formula & symmetry & functional & remark & formation energy [eV/atom] \\
\hline
In₃Sn₅ & Pmmm, no. 47 & DFT-PBEsol & - & 0.0 \\
Ga₄Al₃PAs₆ & R3m, no. 160 & DFT-PBEsol & - & -0.4 \\
LiAlPb2O6 & R3 & DFT-HSE06 & doubtful: it includes the strain energy of another functional's geometry & -1.6 \\
CaCo₂Ge₂ & I4/mmm, no. 139 & MS0 & doubtful: it includes the strain energy of another functional's geometry & -0.5 \\
C₆H₆BrN & P2₁/m, no. 11 & DFT (LDA) & doubtful: it includes the strain energy of another functional's geometry & -0.1 \\
Pd2Co3In3 & P-62m & optPBE-vdW & doubtful: it includes the strain energy of another functional's geometry & 0.1 \\
LiNbPt₂ & P4/mmm, no. 123 & RPA@r2SCAN & - & -0.6 \\
BaAuP & I4̄m2, no. 119 & PET-OMat-S (machine-learned potential) & - & -0.8 \\